Relaxed structures from a DFT study of these cases:
- the etch step (*Si)2(*SiH)SiH + H2O2(g) → (*Si)(*SiH)SiH(OH) + *Si(OH) (H2O2 breaking the Si-Si back bond; biaxially strained by +2%) on Si(100)-(2×1), with one H on each dimer atom
- the etch step H2O2(g) → H2O (near the surface, with no covalent bond to it) + O (on the site's neighbour Si and a further Si), with the surface's Si-Si parted (the first reaction of H2O2 near the Si-Si back bond of (*Si)2(*SiH)SiH; biaxially strained by +2%) on Si(100)-(2×1), with one H on each dimer atom

They can include metastable forms, forms that only their symmetry keeps from distorting, and reference structures, such as a clean host or a free molecule. Many lattices were held, and may come from another functional. Learned potentials proposed many of the starting structures, and made any amorphous part.

A slab (26 H, 2 O and 56 Si atoms), relaxed in r2SCAN+rVV10 with the first 32 atoms held:
84
Lattice="11.089 0 0 0 11.089 0 0 0 25" pbc="T T F"
H 0.822 0.822 6.005
H 6.364 0.82 6
H 1.95 1.95 6.005
H 7.497 1.953 6
H 3.594 3.594 6.005
H 9.136 3.592 6
H 4.723 4.723 6.005
H 10.269 4.725 6
H 0.82 6.364 6
H 6.366 6.366 6.005
H 1.953 7.497 6
H 7.495 7.495 6.005
H 3.592 9.136 6
H 9.139 9.139 6.005
H 4.725 10.269 6
H 10.267 10.267 6.005
Si 0 0 6.928
Si 5.545 0 6.928
Si 2.772 2.772 6.928
Si 8.317 2.772 6.928
Si 0 5.545 6.928
Si 5.545 5.545 6.928
Si 2.772 8.317 6.928
Si 8.317 8.317 6.928
Si 4.158 1.386 8.287
Si 9.703 1.386 8.287
Si 1.386 4.158 8.287
Si 6.931 4.158 8.287
Si 4.158 6.931 8.287
Si 9.703 6.931 8.287
Si 1.386 9.703 8.287
Si 6.931 9.703 8.287
Si 8.293 0.023 9.619
Si 5.567 2.749 9.618
Si 11.066 2.795 9.619
Si 8.34 5.521 9.618
Si 2.748 5.57 9.62
Si 0.023 8.294 9.619
Si 5.52 8.34 9.619
Si 2.795 11.065 9.619
Si 1.383 1.383 10.865
Si 4.157 4.158 10.863
Si 6.93 6.929 10.864
Si 9.704 9.705 10.866
Si 6.929 1.385 11.043
Si 9.702 4.158 11.044
Si 1.386 6.934 11.047
Si 4.153 9.699 11.046
Si 2.771 2.771 12.149
Si 5.542 5.545 12.152
Si 8.317 8.316 12.151
Si 0.003 11.085 12.159
Si 8.317 2.77 12.427
Si 11.087 5.547 12.427
Si 2.766 8.32 12.439
Si 5.539 11.088 12.425
Si 9.786 1.297 13.636
Si 4.064 1.468 13.634
Si 1.465 4.068 13.631
Si 6.843 4.242 13.631
Si 4.238 6.843 13.639
Si 9.618 7.022 13.637
Si 7.018 9.62 13.632
Si 1.295 9.788 13.656
Si 2.235 0.535 14.833
Si 0.527 2.242 14.823
Si 5.015 3.293 14.816
Si 3.308 4.998 14.805
Si 7.792 6.068 14.82
Si 6.085 7.778 14.807
Si 10.555 8.847 14.839
Si 8.846 10.555 14.826
H 2.599 0.206 16.241
H 0.17 2.608 16.226
H 5.367 2.945 16.225
H 2.957 5.309 16.231
H 8.145 5.716 16.228
H 5.728 8.143 16.219
O 2.728 8.295 16.177
H 10.895 8.486 16.244
H 8.477 10.917 16.227
H 3.639 8.526 16.421
H 2.319 6.745 17.163
O 2.262 7.684 17.409

A slab (26 H, 2 O and 56 Si atoms), relaxed in r2SCAN+rVV10 with the first 32 atoms held:
84
Lattice="11.089 0 0 0 11.089 0 0 0 25" pbc="T T F"
H 0.822 0.822 6.005
H 6.364 0.82 6
H 1.95 1.95 6.005
H 7.497 1.953 6
H 3.594 3.594 6.005
H 9.136 3.592 6
H 4.723 4.723 6.005
H 10.269 4.725 6
H 0.82 6.364 6
H 6.366 6.366 6.005
H 1.953 7.497 6
H 7.495 7.495 6.005
H 3.592 9.136 6
H 9.139 9.139 6.005
H 4.725 10.269 6
H 10.267 10.267 6.005
Si 0 0 6.928
Si 5.545 0 6.928
Si 2.772 2.772 6.928
Si 8.317 2.772 6.928
Si 0 5.545 6.928
Si 5.545 5.545 6.928
Si 2.772 8.317 6.928
Si 8.317 8.317 6.928
Si 4.158 1.386 8.287
Si 9.703 1.386 8.287
Si 1.386 4.158 8.287
Si 6.931 4.158 8.287
Si 4.158 6.931 8.287
Si 9.703 6.931 8.287
Si 1.386 9.703 8.287
Si 6.931 9.703 8.287
Si 8.292 0.026 9.621
Si 5.566 2.758 9.632
Si 11.066 2.794 9.618
Si 8.334 5.522 9.62
Si 2.755 5.566 9.616
Si 0.019 8.295 9.606
Si 5.521 8.339 9.621
Si 2.803 11.056 9.618
Si 1.391 1.377 10.85
Si 4.164 4.18 10.892
Si 6.936 6.942 10.874
Si 9.715 9.709 10.855
Si 9.69 4.152 11.039
Si 1.374 6.923 11.016
Si 6.925 1.383 11.055
Si 4.154 9.684 11.056
Si 2.781 2.751 12.139
Si 8.35 8.313 12.144
Si 0.014 11.086 12.15
Si 5.555 5.585 12.201
Si 8.304 2.78 12.442
Si 0.007 5.53 12.401
Si 2.725 8.307 12.417
Si 5.546 11.069 12.442
Si 9.796 1.302 13.617
Si 4.073 1.46 13.639
Si 1.418 4.001 13.598
Si 4.069 6.754 13.643
Si 9.669 7.017 13.617
Si 7.1 9.645 13.625
Si 6.844 4.269 13.675
Si 1.306 9.791 13.655
Si 2.245 0.528 14.84
Si 0.514 2.209 14.819
Si 4.996 3.292 14.833
Si 3.201 4.903 14.803
Si 10.58 8.849 14.832
Si 8.899 10.577 14.812
Si 7.916 6.042 14.862
O 4.87 7.545 14.878
Si 6.461 7.941 15.124
H 3.466 8.095 16.006
H 2.602 0.205 16.249
H 0.156 2.608 16.212
H 5.334 2.939 16.243
H 2.859 5.309 16.202
H 8.375 5.601 16.214
O 2.567 8.368 16.246
H 10.875 8.475 16.244
H 8.502 10.932 16.207
H 6.542 8.411 16.535
H 2.233 7.655 16.798

A slab (26 H, 2 O and 56 Si atoms), relaxed in r2SCAN+rVV10 with the first 32 atoms held:
84
Lattice="11.089 0 0 0 11.089 0 0 0 25" pbc="T T F"
H 0.822 0.822 6.005
H 6.364 0.82 6
H 1.95 1.95 6.005
H 7.497 1.953 6
H 3.594 3.594 6.005
H 9.136 3.592 6
H 4.723 4.723 6.005
H 10.269 4.725 6
H 0.82 6.364 6
H 6.366 6.366 6.005
H 1.953 7.497 6
H 7.495 7.495 6.005
H 3.592 9.136 6
H 9.139 9.139 6.005
H 4.725 10.269 6
H 10.267 10.267 6.005
Si 0 0 6.928
Si 5.545 0 6.928
Si 2.772 2.772 6.928
Si 8.317 2.772 6.928
Si 0 5.545 6.928
Si 5.545 5.545 6.928
Si 2.772 8.317 6.928
Si 8.317 8.317 6.928
Si 4.158 1.386 8.287
Si 9.703 1.386 8.287
Si 1.386 4.158 8.287
Si 6.931 4.158 8.287
Si 4.158 6.931 8.287
Si 9.703 6.931 8.287
Si 1.386 9.703 8.287
Si 6.931 9.703 8.287
Si 8.294 0.023 9.619
Si 5.569 2.749 9.618
Si 11.065 2.796 9.619
Si 8.34 5.522 9.619
Si 2.748 5.568 9.619
Si 0.023 8.294 9.619
Si 5.521 8.34 9.619
Si 2.796 11.065 9.619
Si 1.386 1.386 10.864
Si 4.158 4.158 10.862
Si 6.932 6.932 10.866
Si 9.702 9.7 10.866
Si 6.932 1.387 11.043
Si 9.705 4.162 11.045
Si 1.382 6.929 11.045
Si 4.157 9.701 11.045
Si 5.542 5.546 12.15
Si 2.775 2.77 12.152
Si 8.322 8.312 12.16
Si 0.001 11.087 12.151
Si 8.319 2.774 12.425
Si 11.086 5.547 12.436
Si 2.768 8.315 12.428
Si 5.547 11.087 12.426
Si 9.784 1.296 13.632
Si 4.077 1.471 13.633
Si 1.48 4.077 13.633
Si 6.841 4.241 13.631
Si 4.239 6.842 13.635
Si 7.019 9.618 13.634
Si 1.295 9.785 13.637
Si 9.623 7.018 13.654
Si 2.251 0.522 14.818
Si 0.542 2.227 14.8
Si 5.015 3.302 14.821
Si 3.308 5.011 14.832
Si 7.771 6.084 14.807
Si 6.066 7.792 14.818
Si 10.559 8.85 14.839
Si 8.849 10.556 14.827
H 2.597 0.178 16.229
H 0.191 2.578 16.218
H 5.377 2.941 16.225
H 2.963 5.358 16.239
O 11.017 5.475 16.156
H 8.068 5.718 16.232
H 5.716 8.142 16.227
H 10.918 8.506 16.244
H 8.486 10.924 16.229
H 0.083 4.537 16.358
H 9.576 6.05 17.223
O 10.52 5.949 17.437

A slab (26 H, 2 O and 56 Si atoms), relaxed in r2SCAN+rVV10 with the first 32 atoms held:
84
Lattice="11.089 0 0 0 11.089 0 0 0 25" pbc="T T F"
H 0.822 0.822 6.005
H 6.364 0.82 6
H 1.95 1.95 6.005
H 7.497 1.953 6
H 3.594 3.594 6.005
H 9.136 3.592 6
H 4.723 4.723 6.005
H 10.269 4.725 6
H 0.82 6.364 6
H 6.366 6.366 6.005
H 1.953 7.497 6
H 7.495 7.495 6.005
H 3.592 9.136 6
H 9.139 9.139 6.005
H 4.725 10.269 6
H 10.267 10.267 6.005
Si 0 0 6.928
Si 5.545 0 6.928
Si 2.772 2.772 6.928
Si 8.317 2.772 6.928
Si 0 5.545 6.928
Si 5.545 5.545 6.928
Si 2.772 8.317 6.928
Si 8.317 8.317 6.928
Si 4.158 1.386 8.287
Si 9.703 1.386 8.287
Si 1.386 4.158 8.287
Si 6.931 4.158 8.287
Si 4.158 6.931 8.287
Si 9.703 6.931 8.287
Si 1.386 9.703 8.287
Si 6.931 9.703 8.287
Si 8.292 0.024 9.619
Si 5.567 2.748 9.619
Si 11.067 2.796 9.62
Si 8.341 5.521 9.618
Si 2.749 5.566 9.619
Si 0.023 8.292 9.618
Si 5.521 8.342 9.619
Si 2.796 11.067 9.62
Si 1.388 1.388 10.868
Si 4.158 4.157 10.866
Si 6.932 6.932 10.861
Si 9.701 9.702 10.861
Si 6.929 1.386 11.046
Si 9.704 4.157 11.044
Si 1.387 6.929 11.044
Si 4.159 9.706 11.045
Si 5.547 5.545 12.147
Si 11.087 11.088 12.147
Si 2.776 2.77 12.163
Si 8.316 8.316 12.152
Si 5.542 0.003 12.435
Si 8.315 2.773 12.426
Si 0.001 5.543 12.431
Si 2.771 8.318 12.425
Si 9.784 1.294 13.629
Si 1.472 4.071 13.646
Si 6.841 4.244 13.631
Si 4.247 6.847 13.628
Si 9.615 7.016 13.636
Si 7.016 9.615 13.637
Si 1.297 9.789 13.629
Si 4.073 1.474 13.656
Si 2.238 0.52 14.83
Si 0.526 2.229 14.816
Si 5.026 3.303 14.842
Si 3.316 5.012 14.813
Si 7.784 6.072 14.821
Si 6.076 7.783 14.822
Si 10.558 8.847 14.82
Si 8.848 10.554 14.823
H 2.572 0.139 16.232
H 0.14 2.58 16.22
H 5.412 2.971 16.241
H 2.953 5.427 16.209
H 8.139 5.714 16.226
H 5.715 8.138 16.227
H 10.919 8.493 16.225
H 8.495 10.915 16.228
O 2.853 2.669 17.272
H 1.923 2.556 17.52
H 3.345 4.431 17.716
O 3.288 3.633 18.267

A slab (26 H, 2 O and 56 Si atoms), relaxed in r2SCAN+rVV10 with the first 32 atoms held:
84
Lattice="11.089 0 0 0 11.089 0 0 0 25" pbc="T T F"
H 0.822 0.822 6.005
H 6.364 0.82 6
H 1.95 1.95 6.005
H 7.497 1.953 6
H 3.594 3.594 6.005
H 9.136 3.592 6
H 4.723 4.723 6.005
H 10.269 4.725 6
H 0.82 6.364 6
H 6.366 6.366 6.005
H 1.953 7.497 6
H 7.495 7.495 6.005
H 3.592 9.136 6
H 9.139 9.139 6.005
H 4.725 10.269 6
H 10.267 10.267 6.005
Si 0 0 6.928
Si 5.545 0 6.928
Si 2.772 2.772 6.928
Si 8.317 2.772 6.928
Si 0 5.545 6.928
Si 5.545 5.545 6.928
Si 2.772 8.317 6.928
Si 8.317 8.317 6.928
Si 4.158 1.386 8.287
Si 9.703 1.386 8.287
Si 1.386 4.158 8.287
Si 6.931 4.158 8.287
Si 4.158 6.931 8.287
Si 9.703 6.931 8.287
Si 1.386 9.703 8.287
Si 6.931 9.703 8.287
Si 8.293 0.024 9.619
Si 5.568 2.749 9.619
Si 11.066 2.796 9.619
Si 8.341 5.521 9.619
Si 2.749 5.567 9.619
Si 0.024 8.292 9.62
Si 5.521 8.34 9.619
Si 2.795 11.065 9.619
Si 1.388 1.388 10.864
Si 4.156 4.156 10.866
Si 6.93 6.931 10.864
Si 9.702 9.702 10.864
Si 6.932 1.387 11.045
Si 9.707 4.163 11.045
Si 1.385 6.927 11.046
Si 4.158 9.702 11.045
Si -0.001 0.002 12.147
Si 2.768 2.775 12.158
Si 5.543 5.544 12.15
Si 8.316 8.315 12.154
Si 5.543 0.001 12.427
Si 8.32 2.775 12.425
Si 0.006 5.541 12.438
Si 2.773 8.312 12.428
Si 9.793 1.305 13.632
Si 4.073 1.474 13.635
Si 6.842 4.241 13.632
Si 4.242 6.836 13.639
Si 9.619 7.016 13.64
Si 7.014 9.618 13.633
Si 1.305 9.793 13.629
Si 1.477 4.073 13.655
Si 2.243 0.53 14.822
Si 0.534 2.237 14.829
Si 5.014 3.304 14.824
Si 3.305 5.011 14.841
Si 7.775 6.082 14.812
Si 6.067 7.791 14.823
Si 10.548 8.865 14.8
Si 8.841 10.57 14.815
O 0.06 5.567 16.14
H 2.598 0.165 16.226
H 0.172 2.567 16.239
H 5.385 2.939 16.224
H 2.964 5.368 16.246
H 8.133 5.72 16.223
H 5.717 8.144 16.23
H 10.901 8.559 16.226
H 8.493 10.919 16.225
H 10.263 5.246 16.371
H 0.325 7.13 17.156
O 0.454 6.194 17.39

A slab (26 H, 2 O and 56 Si atoms), relaxed in r2SCAN+rVV10 with the first 32 atoms held:
84
Lattice="11.089 0 0 0 11.089 0 0 0 25" pbc="T T F"
H 0.822 0.822 6.005
H 6.364 0.82 6
H 1.95 1.95 6.005
H 7.497 1.953 6
H 3.594 3.594 6.005
H 9.136 3.592 6
H 4.723 4.723 6.005
H 10.269 4.725 6
H 0.82 6.364 6
H 6.366 6.366 6.005
H 1.953 7.497 6
H 7.495 7.495 6.005
H 3.592 9.136 6
H 9.139 9.139 6.005
H 4.725 10.269 6
H 10.267 10.267 6.005
Si 0 0 6.928
Si 5.545 0 6.928
Si 2.772 2.772 6.928
Si 8.317 2.772 6.928
Si 0 5.545 6.928
Si 5.545 5.545 6.928
Si 2.772 8.317 6.928
Si 8.317 8.317 6.928
Si 4.158 1.386 8.287
Si 9.703 1.386 8.287
Si 1.386 4.158 8.287
Si 6.931 4.158 8.287
Si 4.158 6.931 8.287
Si 9.703 6.931 8.287
Si 1.386 9.703 8.287
Si 6.931 9.703 8.287
Si 8.294 0.023 9.619
Si 5.568 2.748 9.618
Si 11.066 2.796 9.619
Si 8.341 5.521 9.618
Si 2.748 5.569 9.619
Si 0.024 8.294 9.619
Si 5.52 8.34 9.619
Si 2.795 11.065 9.619
Si 1.384 1.385 10.865
Si 4.159 4.158 10.863
Si 6.932 6.931 10.863
Si 9.705 9.704 10.866
Si 6.931 1.386 11.044
Si 9.703 4.159 11.045
Si 1.387 6.933 11.046
Si 4.154 9.699 11.045
Si 5.545 5.545 12.149
Si 2.772 2.772 12.15
Si 8.319 8.316 12.152
Si 0.004 11.085 12.157
Si 8.319 2.771 12.428
Si -0.001 5.549 12.429
Si 2.766 8.32 12.437
Si 5.541 11.086 12.424
Si 9.788 1.297 13.635
Si 4.067 1.467 13.633
Si 1.467 4.07 13.632
Si 6.846 4.243 13.631
Si 4.242 6.843 13.636
Si 9.62 7.023 13.641
Si 7.02 9.621 13.631
Si 1.295 9.788 13.654
Si 2.236 0.535 14.83
Si 0.528 2.243 14.823
Si 5.019 3.291 14.814
Si 3.314 4.998 14.803
Si 7.793 6.069 14.822
Si 6.086 7.779 14.806
Si 10.557 8.85 14.841
Si 8.847 10.556 14.826
O 2.735 8.301 16.108
H 2.599 0.203 16.238
H 0.171 2.606 16.227
H 5.367 2.945 16.225
H 2.968 5.31 16.229
H 8.139 5.716 16.231
H 5.724 8.142 16.217
H 10.9 8.495 16.247
H 8.474 10.917 16.226
H 3.641 8.603 16.286
H 2.494 6.776 17.185
O 2.385 7.72 17.391

A slab (26 H, 2 O and 56 Si atoms), relaxed in r2SCAN+rVV10 with the first 32 atoms held:
84
Lattice="11.089 0 0 0 11.089 0 0 0 25" pbc="T T F"
H 0.822 0.822 6.005
H 6.364 0.82 6
H 1.95 1.95 6.005
H 7.497 1.953 6
H 3.594 3.594 6.005
H 9.136 3.592 6
H 4.723 4.723 6.005
H 10.269 4.725 6
H 0.82 6.364 6
H 6.366 6.366 6.005
H 1.953 7.497 6
H 7.495 7.495 6.005
H 3.592 9.136 6
H 9.139 9.139 6.005
H 4.725 10.269 6
H 10.267 10.267 6.005
Si 0 0 6.928
Si 5.545 0 6.928
Si 2.772 2.772 6.928
Si 8.317 2.772 6.928
Si 0 5.545 6.928
Si 5.545 5.545 6.928
Si 2.772 8.317 6.928
Si 8.317 8.317 6.928
Si 4.158 1.386 8.287
Si 9.703 1.386 8.287
Si 1.386 4.158 8.287
Si 6.931 4.158 8.287
Si 4.158 6.931 8.287
Si 9.703 6.931 8.287
Si 1.386 9.703 8.287
Si 6.931 9.703 8.287
Si 8.291 0.026 9.615
Si 5.561 2.76 9.622
Si 11.072 2.791 9.612
Si 8.319 5.529 9.604
Si 2.754 5.566 9.62
Si 0.039 8.284 9.615
Si 5.519 8.338 9.626
Si 2.797 11.065 9.637
Si 9.717 9.701 10.836
Si 1.4 1.409 10.889
Si 4.172 4.184 10.885
Si 6.922 6.927 10.878
Si 6.915 1.387 11.035
Si 9.668 4.143 10.989
Si 1.397 6.915 11.052
Si 4.152 9.681 11.069
Si 8.329 8.33 12.127
Si 0.015 11.07 12.135
Si 2.798 2.812 12.194
Si 5.558 5.543 12.207
Si 5.531 0.011 12.429
Si 8.317 2.763 12.403
Si 11.023 5.531 12.353
Si 2.792 8.268 12.483
Si 9.752 1.247 13.591
Si 1.274 3.985 13.564
Si 9.623 7.02 13.602
Si 7.054 9.659 13.597
Si 1.31 9.774 13.633
Si 4.074 1.49 13.673
Si 6.888 4.226 13.652
Si 4.342 6.872 13.737
O 2.083 4.91 14.731
Si 2.225 0.521 14.825
Si 0.449 2.152 14.785
Si 7.823 6.094 14.816
Si 6.181 7.864 14.8
Si 10.564 8.838 14.806
Si 8.854 10.543 14.809
Si 5.154 3.201 14.916
Si 4.123 5.273 15.502
H 1.625 5.036 15.576
H 2.557 0.176 16.239
H 0.111 2.614 16.168
H 5.721 2.648 16.185
H 5.413 5.662 16.22
H 8.21 5.757 16.218
H 5.835 8.234 16.205
H 10.914 8.468 16.211
H 8.492 10.919 16.208
O 3.092 5.444 16.819
H 3.563 5.707 17.614

A slab (26 H, 2 O and 56 Si atoms), relaxed in r2SCAN+rVV10 with the first 32 atoms held:
84
Lattice="11.089 0 0 0 11.089 0 0 0 25" pbc="T T F"
H 0.822 0.822 6.005
H 6.364 0.82 6
H 1.95 1.95 6.005
H 7.497 1.953 6
H 3.594 3.594 6.005
H 9.136 3.592 6
H 4.723 4.723 6.005
H 10.269 4.725 6
H 0.82 6.364 6
H 6.366 6.366 6.005
H 1.953 7.497 6
H 7.495 7.495 6.005
H 3.592 9.136 6
H 9.139 9.139 6.005
H 4.725 10.269 6
H 10.267 10.267 6.005
Si 0 0 6.928
Si 5.545 0 6.928
Si 2.772 2.772 6.928
Si 8.317 2.772 6.928
Si 0 5.545 6.928
Si 5.545 5.545 6.928
Si 2.772 8.317 6.928
Si 8.317 8.317 6.928
Si 4.158 1.386 8.287
Si 9.703 1.386 8.287
Si 1.386 4.158 8.287
Si 6.931 4.158 8.287
Si 4.158 6.931 8.287
Si 9.703 6.931 8.287
Si 1.386 9.703 8.287
Si 6.931 9.703 8.287
Si 8.292 0.027 9.614
Si 5.56 2.761 9.625
Si 11.08 2.784 9.608
Si 8.307 5.534 9.596
Si 2.759 5.564 9.62
Si 0.042 8.285 9.616
Si 5.518 8.338 9.628
Si 2.797 11.065 9.647
Si 9.723 9.706 10.833
Si 1.411 1.42 10.905
Si 4.17 4.183 10.893
Si 6.917 6.929 10.884
Si 6.914 1.384 11.035
Si 9.652 4.133 10.953
Si 1.402 6.912 11.052
Si 4.157 9.674 11.083
Si 8.327 8.342 12.118
Si 0.028 11.068 12.135
Si 2.783 2.852 12.228
Si 5.564 5.53 12.217
Si 10.987 5.527 12.299
Si 5.527 0.02 12.437
Si 8.336 2.753 12.39
Si 2.802 8.25 12.511
Si 9.771 1.247 13.592
Si 1.207 4.028 13.58
Si 6.924 4.22 13.639
Si 9.631 7.029 13.576
Si 7.057 9.667 13.595
Si 1.322 9.779 13.642
Si 4.074 1.512 13.68
Si 4.371 6.826 13.794
H 1.872 5.974 14.522
Si 2.232 0.534 14.836
Si 0.454 2.165 14.806
O 1.767 5.051 14.79
Si 7.857 6.094 14.803
Si 6.212 7.867 14.809
Si 10.57 8.837 14.801
Si 8.861 10.546 14.807
Si 5.241 3.16 14.933
Si 4.341 5.245 15.67
H 5.859 2.546 16.148
H 2.562 0.185 16.248
H 0.09 2.588 16.191
H 8.254 5.753 16.2
H 5.881 8.233 16.217
H 10.913 8.448 16.201
H 8.503 10.917 16.207
H 5.59 5.688 16.363
H 2.374 5.102 16.652
O 3.273 5.33 16.916

A slab (26 H, 2 O and 56 Si atoms), relaxed in r2SCAN+rVV10 with the first 32 atoms held:
84
Lattice="11.089 0 0 0 11.089 0 0 0 25" pbc="T T F"
H 0.822 0.822 6.005
H 6.364 0.82 6
H 1.95 1.95 6.005
H 7.497 1.953 6
H 3.594 3.594 6.005
H 9.136 3.592 6
H 4.723 4.723 6.005
H 10.269 4.725 6
H 0.82 6.364 6
H 6.366 6.366 6.005
H 1.953 7.497 6
H 7.495 7.495 6.005
H 3.592 9.136 6
H 9.139 9.139 6.005
H 4.725 10.269 6
H 10.267 10.267 6.005
Si 0 0 6.928
Si 5.545 0 6.928
Si 2.772 2.772 6.928
Si 8.317 2.772 6.928
Si 0 5.545 6.928
Si 5.545 5.545 6.928
Si 2.772 8.317 6.928
Si 8.317 8.317 6.928
Si 4.158 1.386 8.287
Si 9.703 1.386 8.287
Si 1.386 4.158 8.287
Si 6.931 4.158 8.287
Si 4.158 6.931 8.287
Si 9.703 6.931 8.287
Si 1.386 9.703 8.287
Si 6.931 9.703 8.287
Si 8.292 0.025 9.616
Si 5.558 2.755 9.621
Si 11.068 2.797 9.625
Si 8.34 5.519 9.636
Si 2.752 5.562 9.619
Si 0.033 8.276 9.614
Si 5.527 8.333 9.612
Si 2.789 11.085 9.604
Si 9.705 9.688 10.836
Si 1.388 1.391 10.876
Si 4.133 4.143 10.885
Si 6.908 6.916 10.888
Si 6.929 1.401 11.036
Si 4.176 9.736 10.991
Si 9.724 4.161 11.066
Si 1.4 6.918 11.051
Si 8.334 8.301 12.136
Si 11.075 11.076 12.126
Si 2.771 2.759 12.203
Si 5.505 5.515 12.196
Si 5.551 0.001 12.404
Si 8.305 2.784 12.429
Si 2.784 8.379 12.352
Si 0.046 5.522 12.48
Si 9.747 1.26 13.597
Si 4.088 1.43 13.65
Si 4.331 7.04 13.565
Si 9.631 7.004 13.631
Si 7.069 9.653 13.594
Si 1.296 9.78 13.601
Si 1.444 3.974 13.735
Si 6.828 4.241 13.673
O 3.412 6.233 14.741
Si 2.222 0.493 14.814
Si 0.452 2.135 14.799
Si 7.795 6.091 14.825
Si 6.163 7.867 14.786
Si 10.568 8.839 14.804
Si 8.862 10.549 14.809
Si 5.115 3.164 14.914
Si 3.046 4.199 15.497
H 3.279 6.698 15.58
H 2.563 0.105 16.214
H 0.083 2.482 16.204
H 5.663 2.594 16.184
H 2.656 2.901 16.205
H 8.139 5.757 16.239
H 5.698 8.205 16.167
H 10.941 8.492 16.209
H 8.487 10.912 16.207
O 2.868 5.219 16.821
H 2.595 4.741 17.608
